DFT results

DFT (LDA) predicts that the (110) surface of Ti2WAl in P4/mmm, No. 123 (11.4 Å film) has a work function of 4.74 eV. vdW-DF predicts that Tl2InN3O6 in C2, No. 5 has an E_form of -0.56 eV/atom.